First-principles data

Q: What does DFT (r2SCAN) give for an O vacancy holding one H in amorphous In-Zn oxide (In:Zn = 1:3) (charge +1, with H bonded to Zn at 1.61 Å, Zn at 2.04 Å, In at 2.31 Å, and 2.66 Å from the nearest O) (remark: a learned potential made the glass; this method's wavenumbers just missed their lab check)?
A: The highest H vibrational frequency in the harmonic approximation is 1551 cm^-1 and the Bader charge of the hydrogen atom is -0.44 e.

Q: What does DFT (r2SCAN) give for a-In-Zn-O (In:Zn = 5:1) containing an H_i defect (charge: -1, H–In bonds: 1.83 Å, 2.27 Å, 2.40 Å, H to nearest O: 2.70 Å) (remark: a learned potential made the glass; this method's wavenumbers just missed their lab check)?
A: The highest H vibrational frequency in the harmonic approximation is 1420 cm^-1 and the Bader charge of the hydrogen atom is -0.45 e.

Task: estimate the DFT (r2SCAN) result for V_O containing one H in amorphous In_2Ga_1Zn_1O_x (charge -1, with H bonded to Zn at 1.80 Å, In at 1.98 Å, Zn at 2.07 Å, Zn at 2.17 Å, and 2.40 Å from the nearest O) (remark: a learned potential made the glass; this method's wavenumbers just missed their lab check).
Answer: highest H vibrational frequency in the harmonic approximation 1184 cm^-1 and Bader charge of the hydrogen atom -0.49 e

Q: What does DFT (r2SCAN) give for interstitial H in amorphous In-Ga-Zn-O with an In:Ga:Zn atomic ratio of 1:1:2 (q = -1, d(H–In) = 1.89 Å, 1.98 Å, d_min(H···O) = 2.49 Å) (remark: a learned potential made the glass; this method's wavenumbers just missed their lab check)?
A: The highest H vibrational frequency in the harmonic approximation is 1300 cm^-1 and the Bader charge of the hydrogen atom is -0.44 e.

Task: estimate the DFT (r2SCAN) result for a-Ga-Zn-O (Ga:Zn = 1:1) containing an H_i defect (charge: -1, H–Ga bond: 1.55 Å, nearest O to H: 2.68 Å) (remark: a learned potential made the glass; this method's wavenumbers just missed their lab check).
Answer: highest H vibrational frequency in the harmonic approximation 1948 cm^-1 and Bader charge of the hydrogen atom -0.41 e

Task: estimate the DFT (r2SCAN) result for a-In-Ga-O (In:Ga = 1:1) containing an H_i defect (-1 charge state, H coordinated to one Ga (1.77 Å) and two In (2.14, 2.30 Å), nearest O 2.39 Å from H) (remark: a learned potential made the glass; this method's wavenumbers just missed their lab check).
Answer: highest H vibrational frequency in the harmonic approximation 1289 cm^-1 and Bader charge of the hydrogen atom -0.51 e

Task: estimate the DFT (r2SCAN) result for an O vacancy holding one H in amorphous In-Ga-Zn oxide (In:Ga:Zn = 4:1:1) (charge +1, with H bonded to Ga at 1.79 Å, Zn at 2.21 Å, In at 2.28 Å, and 2.48 Å from the nearest O) (remark: a learned potential made the glass; this method's wavenumbers just missed their lab check).
Answer: highest H vibrational frequency in the harmonic approximation 1180 cm^-1 and Bader charge of the hydrogen atom -0.53 e

Q: What does DFT (r2SCAN) give for a-In-Zn-O (In:Zn = 1:2) containing an H_i defect (defect charge -1, H lying 2.53 Å from the closest O and bound to Zn at 1.69 and 1.82 Å and to In at 2.13 Å) (remark: a learned potential made the glass; this method's wavenumbers just missed their lab check)?
A: The highest H vibrational frequency in the harmonic approximation is 1470 cm^-1 and the Bader charge of the hydrogen atom is -0.45 e.

Q: What does DFT (r2SCAN) give for a-Ga-Zn-O (Ga:Zn = 5:1) containing an H_i defect (q = -1, d(H–Ga) = 1.55 Å, 2.04 Å, d_min(H···O) = 2.40 Å) (remark: a learned potential made the glass; this method's wavenumbers just missed their lab check)?
A: The highest H vibrational frequency in the harmonic approximation is 1965 cm^-1 and the Bader charge of the hydrogen atom is -0.37 e.

Task: estimate the DFT (r2SCAN) result for an O vacancy holding one H in amorphous In-Ga-Sn-Zn oxide (In:Ga:Sn:Zn = 2:1:1:2) (charge -1, with H bonded to Zn at 1.67 Å, Ga at 1.74 Å, In at 2.18 Å, and 2.65 Å from the nearest O) (remark: a learned potential made the glass; this method's wavenumbers just missed their lab check).
Answer: highest H vibrational frequency in the harmonic approximation 1488 cm^-1 and Bader charge of the hydrogen atom -0.48 e

Task: estimate the DFT (r2SCAN) result for a-In-Zn-O (In:Zn = 1:1) containing an H_i defect (H attached to both Zn (1.68 Å) and In (1.79 Å), 2.44 Å from the closest O, charge state q = -1) (remark: a learned potential made the glass; this method's wavenumbers just missed their lab check).
Answer: highest H vibrational frequency in the harmonic approximation 1891 cm^-1 and Bader charge of the hydrogen atom -0.43 e

Q: What does DFT (r2SCAN) give for interstitial H in non-crystalline InGaZnO₄ (H attached to both Zn (1.69 Å) and In (1.85 Å), 2.54 Å from the closest O, charge state q = -1) (remark: a learned potential made the glass; this method's wavenumbers just missed their lab check)?
A: The highest H vibrational frequency in the harmonic approximation is 1726 cm^-1 and the Bader charge of the hydrogen atom is -0.45 e.